Computed values

When polar orthorhombic (Pca21) Hf0.5Zr0.5O2 with Al on 3.12% of the cation sites and P on 3.12% of the cation sites (stress-free, one quasi-random Hf15Zr15AlPO64 cell, single domain, axis 1 the long one and 3 along the polarization as counted from fluorite) is calculated with LDA (remark: not checked against measurements), the piezoelectric constant e33 is -1.41 C/m², the piezoelectric constant e31 is -1.11 C/m², the piezoelectric constant e32 is -1.33 C/m², the piezoelectric constant e15 is -0.16 C/m² and the piezoelectric constant e24 is 0.71 C/m². We ran HSE06 on wurtzite ZnO with Sc on 8.33% of the cation sites and compensating vacancies on 4.17% of the cation sites (stress-free, one quasi-random Zn42Sc4O48 cell, single domain) (remark: not checked against measurements; functionals disagree widely) and found that its piezoelectric constant e33 is 2.52 C/m².